Compound	Space group	Theory	Result
scandium indium carbide Sc2InC	No. 166	r²SCAN	average Bader volume per Sc atom 11.2 Å³; average Bader volume per In atom 33.6 Å³; average Bader volume per C atom 18.0 Å³
TiPTe	Immm	r²SCAN	average Bader volume per Ti atom 10.2 Å³; average Bader volume per P atom 21.5 Å³; average Bader volume per Te atom 29.1 Å³
Cs2NaC6N9	No. 176	r²SCAN	average Bader volume per Cs atom 37.2 Å³; average Bader volume per Na atom 8.5 Å³; average Bader volume per C atom 7.4 Å³; average Bader volume per N atom 20.3 Å³
cesium cadmium aluminum fluoride CsCdAlF6	No. 74	r²SCAN	average Bader volume per Cs atom 36.7 Å³; average Bader volume per Cd atom 14.3 Å³; average Bader volume per Al atom 3.0 Å³; average Bader volume per F atom 14.7 Å³